First-principles data

monoclinic ZrO$_{2}$, vacancy-vacancy pair ($\mathrm{V_{O}}$–$\mathrm{V_{Zr}}$), charge -1, spin 1/2, on the O site with 3 Zr at a mean 2.09 Å, about C1 symmetry, nucleus: Zr with 7 O at 2.02 to 2.29 Å, 2.15 Å from the atom with the most spin
functional: DFT-HSE06
remark: this charge is never the stable one
⁹¹Zr quadrupole coupling constant C$_{Q}$: -21.1 MHz
quadrupole asymmetry parameter: 0.34
atomic spin population (Voronoi partitioning): -0.011 electrons
integrated s spin density inside the atomic PAW sphere: -0.003 electrons
net p-electron spin within the atom's projector augmented-wave sphere: -0.001 electrons
d-orbital spin population in the atom's PAW sphere: -0.010 electrons